crystal	space group	theory	energy of formation [eV/atom]
sodium platinum telluride Na$_2$Pt$_3$Te$_4$	Fmmm	r²SCAN	-0.54
intermetallic NiRhAl$_2$	R3m	LDA	-0.28
TiCuPtAl	F-43m	GGA-PBEsol	-0.72
B1 In3 P1 Sb3	R3m	PET-OMat-S (machine-learned potential)	0.17